orthorhombic RbSrI3 (space group Cmcm) by r2SCAN -> mean atomic volume 46.1 A^3/atom
orthorhombic NiInO3 (space group Pnma) by HSE06 -> mean atomic volume 10.0 A^3/atom
tetragonal HfCuSi2 (space group P4/nmm) by r2SCAN -> mean atomic volume 15.1 A^3/atom
hexagonal GaZr3N2 (space group P63/mmc) by r2SCAN -> mean atomic volume 14.7 A^3/atom
tetragonal CdZnSn2Sb4 (space group I-4) by vdW-DF-cx -> mean atomic volume 32.9 A^3/atom
monoclinic Cs2Sr3Br8 (space group C2/m) by r2SCAN+rVV10 -> mean atomic volume 44.3 A^3/atom
monoclinic Ta5Mo11 (space group Pm) by r2SCAN -> mean atomic volume 16.3 A^3/atom
ZrTi2N (space group Cmmm) by r2SCAN -> mean atomic volume 15.1 A^3/atom
Sc9Ga3O2 (space group P-3m1) by r2SCAN -> mean atomic volume 17.8 A^3/atom
TiV3 (space group Fm-3m) by r2SCAN -> mean atomic volume 14.9 A^3/atom
cubic BaTaO3 (space group Pm-3m) by r2SCAN -> mean atomic volume 13.7 A^3/atom
orthorhombic SrPdSb (space group Pnma) by r2SCAN -> mean atomic volume 25.0 A^3/atom
CaBe2As2 (space group P-3m1) by r2SCAN -> mean atomic volume 17.6 A^3/atom
cubic NaTl3F6 (space group Fm-3m) by r2SCAN -> mean atomic volume 16.9 A^3/atom
orthorhombic tricobalt carbide (space group Pnma) by r2SCAN -> mean atomic volume 9.0 A^3/atom
orthorhombic NiGeO2 (space group Pnma) by HSE06 -> mean atomic volume 14.7 A^3/atom